First-principles data

compound & space group & system & functional & MLIP-BTE fraction of phonon thermal conductivity arising from intermode tunneling at room temperature [%] & 4-phonon scattering normalised by total scattering for heat-transporting modes at room temperature (phonon Boltzmann equation, MLFF) [%] & phonon mean free path at 50% cumulative lattice thermal conductivity at room temperature (BTE, machine-learning potential) [nm] & lattice contribution to the a-axis thermal conductivity at room temperature (MLFF + BTE) [W/m·K] & BTE-calculated LTC along the b axis at room temperature using a machine-learning force field (MLFF) [W/m·K] & lattice thermal conductivity along [001] at room temperature obtained by solving the BTE with MLIP force constants [W/m·K] \\
\hline
KNa$_2$NiO$_2$ & No. 139 & temperature: 300 & Boltzmann equation in PET-OMat, on a structure that the potential relaxed and DFT didn't & 13.00 & 19.0 & 4.4 & 2.40 & 2.40 & 1.56 \\
TiTa$_3$O$_6$ & No. 148 & temperature: 300 & Boltzmann equation in PET-MAD, on a structure that the potential relaxed and DFT didn't & 3.27 & 4.9 & 66.4 & 5.51 & 5.51 & 7.08 \\
Li6NbSe4I3 & R3 & temperature: 300 & Boltzmann equation in PET-MAD, on a structure that the potential relaxed and DFT didn't & 7.74 & 20.6 & 39.1 & 1.75 & 1.75 & 1.83 \\
Co2Sn3Te2S & P-1 & temperature: 300 & Boltzmann equation in PET-MAD, on a structure that the potential relaxed and DFT didn't & 4.03 & 4.5 & 89.4 & 4.11 & 3.38 & 5.09 \\